Simulation summary

[r2SCAN on HSE06 geometries] low quartz (silicon(IV) oxide), pair made of Ge at the Si position and Ge at the Si position, -1 charge state, S = 1/2, symmetry close to C1 (remark: this charge is never the stable one): net spin on all the Ge atoms = 0.42 electrons, net spin on all the O atoms = 0.56 electrons, net spin on all the Si atoms = 0.02 electrons